{"compound": "Cl at the Σ9 (114)[1-10] symmetric tilt grain boundary in fcc Ir", "system": "substituting for Ir 2.5 Å from the boundary plane, one solute atom per 1.25 nm²", "method": "r²SCAN", "remark": "this method missed its lab check", "segregation energy from substitutional solution in bulk iridium (negative when the solute is bound) [eV]": -1.79}